Computed values

* B$_{6}$Mg$_{2}$Ru [Pbam, no. 55]: r2SCAN absorption of a small sphere in water (400 to 700 nm) 11 μm²/μm³, absorption of a small sphere in water (700 to 1350 nm) 6.6 μm²/μm³
* Zr4PdZn3 [P4/mmm]: r2SCAN mean Bader charge (Zr) 1.20 e, mean Bader charge (Pd) -1.53 e, mean Bader charge (Zn) -1.09 e
* CuF$_{8}$Li$_{2}$Ru [Cmmm, no. 65]: r2SCAN volume 11.0 Å³ per atom
* NaO$_{6}$Se$_{2}$Tl$_{3}$ [P$\bar{3}$m1, no. 164]: r2SCAN energy above hull 18 meV/atom, cohesive energy 3.51 eV/atom, density 6.56 g/cm³, formation energy with spin-orbit coupling -1.016 eV/atom
* Ag$_{6}$CaLa$_{5}$ [Cmmm, no. 65]: r2SCAN volume 27.3 Å³ per atom
* Ag$_{4}$As$_{4}$Ba$_{3}$ [Immm, no. 71]: r2SCAN+rVV10 formation energy -0.76 eV per atom
* Fe$_{3}$Ti$_{2}$Zn [P6$_{3}$/mmc, no. 194]: r2SCAN width of hyperbolic range 0.00 eV, mean interband ε2 from 800 to 2500 nm 43
* Ac$_{2}$GeMgO$_{6}$ [P4/mmm, no. 123]: r2SCAN field gradient Vzz (Ge) 12.2 ×10²¹ V/m², field gradient's asymmetry (Ge) 0.00, quadrupole coupling size (Ge) 57.6 MHz, highest NQR line (Ge) 9.60 MHz